We ran r²SCAN on Zr<sub>4</sub>Mn<sub>3</sub>Fe<sub>3</sub>Co<sub>2</sub>(10-17) surface in R-3m and found that its surface energy is 2.26 J/m².